First-principles data

A neutral Mg-on-Sn antisite in MgIn2SnO6 in R3 (40-atom cell) was studied in PBEsol+SOC, where its net spin moment of the cell equals 1.998 μB, its largest spin moment on one atom equals 0.222 μB and its largest orbital moment on one atom, in size equals 0.002 μB.